DFT results

With DFT-HSE06, we obtain for rhombohedral MgCa4Te5 [#166] (at 3 GPa) a calculated E_g of 2.14 eV.